1. isolated Cu adatom at an Ta-alloyed close-packed step edge on Cu(100) (Ta in alternate edge sites): transition-state theory on r2SCAN+rVV10 with PBEsol's prefactor (remark: this method missed its lab check on barriers; the slab's magnetism may be an artefact; the added element's arrangement is assumed; the prefactor is assumed, and may be tenfold off; only a scale, as the barrier is under 3 kT) Γ_ex per path for step descent at 400 °C 3.1e+11 s⁻¹
2. one adsorbed Al atom at a B-type step (triangular, {111}-like step face) on Al(111): transition-state theory on PBEsol with r2SCAN+rVV10's prefactor (remark: the same calculation in r2SCAN+rVV10 missed its lab check on barriers; the prefactor is assumed, and may be tenfold off; only a scale, as the barrier is under 3 kT) Γ_ex per path for step descent at 25 °C 3.2e+12 s⁻¹, Γ_ex per path for step descent at 100 °C 3.3e+12 s⁻¹, Γ_ex per path for step descent at 250 °C 3.4e+12 s⁻¹, Γ_ex per path for step descent at 400 °C 3.4e+12 s⁻¹
3. single Ir adatom at an A-type step on Ir(111) with 50% Ta in the edge row, at every other site: transition-state theory on r2SCAN+rVV10 (remark: this method missed its lab check on barriers; the added element's arrangement is assumed; the prefactor is assumed, and may be tenfold off) Γ_ex per path for step descent at 25 °C 5700 s⁻¹, Γ_ex per path for step descent at 100 °C 310000 s⁻¹, Γ_ex per path for step descent at 250 °C 2.9e+07 s⁻¹, Γ_ex per path for step descent at 400 °C 3.6e+08 s⁻¹
4. Ru/W(110), single adatom at a close-packed step: transition-state theory on RPBE with r2SCAN+rVV10's prefactor (remark: the same calculation in r2SCAN+rVV10 missed its lab check on barriers; the prefactor is assumed, and may be tenfold off) Γ_ex per path for step descent at 25 °C 1.5e-14 s⁻¹, Γ_ex per path for step descent at 100 °C 2.6e-09 s⁻¹, Γ_ex per path for step descent at 250 °C 0.0025 s⁻¹, Γ_ex per path for step descent at 400 °C 5.2 s⁻¹
5. Ru monomer at an A step (square microfacet) on Ru(0001), with Ag at every third edge site: transition-state theory on PBEsol (remark: the same calculation in r2SCAN+rVV10 missed its lab check on barriers; the adatom is metastable, as it's lower once it enters or rearranges the surface; the added element's arrangement is assumed; the prefactor is assumed, and may be tenfold off) Γ_ex per path for step descent at 25 °C 22000 s⁻¹, Γ_ex per path for step descent at 100 °C 970000 s⁻¹, Γ_ex per path for step descent at 250 °C 7.2e+07 s⁻¹, Γ_ex per path for step descent at 400 °C 7.9e+08 s⁻¹
6. single Au adatom at an A-type step on Au(111): transition-state theory on RPBE with r2SCAN+rVV10's prefactor (remark: the same calculation in r2SCAN+rVV10 missed its lab check on barriers; the prefactor is assumed, and may be tenfold off) Γ_ex per path for step descent at 25 °C 1.8e+08 s⁻¹, Γ_ex per path for step descent at 100 °C 1e+09 s⁻¹, Γ_ex per path for step descent at 250 °C 8e+09 s⁻¹, Γ_ex per path for step descent at 400 °C 2.5e+10 s⁻¹
7. one Co adatom at the A step of Ni(111), the step with a square microfacet: transition-state theory on RPBE (remark: the same calculation in r2SCAN+rVV10 missed its lab check on barriers; the prefactor is assumed, and may be tenfold off) Γ_ex per path for step descent at 25 °C 9.6e+06 s⁻¹, Γ_ex per path for step descent at 100 °C 1.2e+08 s⁻¹, Γ_ex per path for step descent at 250 °C 2e+09 s⁻¹, Γ_ex per path for step descent at 400 °C 9.8e+09 s⁻¹
8. a single Rh adatom at a B step (with a triangular microfacet), with Al in every second site of its edge, of Rh(111): transition-state theory on r2SCAN+rVV10 with PBEsol's prefactor (remark: this method missed its lab check on barriers; the adatom is metastable, as it's lower once it enters or rearranges the surface; the slab's magnetism may be an artefact; the added element's arrangement is assumed; the prefactor is assumed, and may be tenfold off; only a scale, as the barrier is under 3 kT) Γ_ex per path for step descent at 250 °C 1.3e+11 s⁻¹, Γ_ex per path for step descent at 400 °C 2.4e+11 s⁻¹
9. single Cu adatom at a close-packed step of fcc Co(100): transition-state theory on RPBE (remark: the same calculation in r2SCAN+rVV10 missed its lab check on barriers; the prefactor is assumed, and may be tenfold off) Γ_ex per path for step descent at 25 °C 0.0027 s⁻¹, Γ_ex per path for step descent at 100 °C 2.8 s⁻¹, Γ_ex per path for step descent at 250 °C 7700 s⁻¹, Γ_ex per path for step descent at 400 °C 620000 s⁻¹
10. isolated Mo adatom at an Ru-alloyed close-packed step edge on Mo(110) (Ru in alternate edge sites): transition-state theory on PBEsol with r2SCAN+rVV10's prefactor (remark: the same calculation in r2SCAN+rVV10 missed its lab check on barriers; the added element's arrangement is assumed; the prefactor is assumed, and may be tenfold off) Γ_ex per path for step descent at 25 °C 14000 s⁻¹, Γ_ex per path for step descent at 100 °C 620000 s⁻¹, Γ_ex per path for step descent at 250 °C 4.7e+07 s⁻¹, Γ_ex per path for step descent at 400 °C 5.1e+08 s⁻¹
11. one Ru adatom at the A step of Pt(111), the step with a square microfacet: transition-state theory on PBEsol (remark: the same calculation in r2SCAN+rVV10 missed its lab check on barriers; the adatom is metastable, as it's lower once it enters or rearranges the surface; the prefactor is assumed, and may be tenfold off; only a scale, as the barrier is under 3 kT) Γ_ex per path for step descent at 400 °C 2.6e+11 s⁻¹
12. a single Ru adatom at a close-packed step of Ta(110): transition-state theory on r2SCAN+rVV10 with PBEsol's prefactor (remark: this method missed its lab check on barriers; the program warned about an electronic state; the slab's magnetism may be an artefact; the prefactor is assumed, and may be tenfold off) Γ_ex per path for step descent at 25 °C 0.19 s⁻¹, Γ_ex per path for step descent at 100 °C 75 s⁻¹, Γ_ex per path for step descent at 250 °C 68000 s⁻¹, Γ_ex per path for step descent at 400 °C 3e+06 s⁻¹